orthorhombic intermetallic Sc<sub>6</sub>Co<sub>5</sub>Zn (space group #71) / r²SCAN / states at the Fermi level 0.46 per eV per atom
monoclinic intermetallic Mg<sub>2</sub>Au<sub>2</sub>Al<sub>3</sub> (space group #12) / r²SCAN / electrons per atom (filled shells, Au 5d) 9.6 / band centre from the Fermi level (filled shells, Au 5d) -6.18 eV / electrons per atom (filled shells, Al 3p) 2.7 / band centre from the Fermi level (filled shells, Al 3p) -3.88 eV